{"compound": "FeGaGe", "space_group": "Fddd", "method": "r2SCAN", "E_f [eV/atom]": 0.03}